Simulation summary

r2SCAN + transition-state theory run on a-InGaZnO4:H_i, sample-averaged (remark: a learned potential made the glass; the activation energy is too high, to judge by measurements) finished: log10 of the effective defect diffusivity in cm²/s at 100 °C, Fermi level at the conduction band minimum, including trapping at charge -1 = -18.2, log10 of the effective defect diffusivity in cm²/s at 200 °C, Fermi level at the conduction band minimum, including trapping at charge -1 = -14.7, log10 of the effective defect diffusivity in cm²/s at 300 °C, Fermi level at the conduction band minimum, including trapping at charge -1 = -12.4, log10 of the effective defect diffusivity in cm²/s at 400 °C, Fermi level at the conduction band minimum, including trapping at charge -1 = -10.8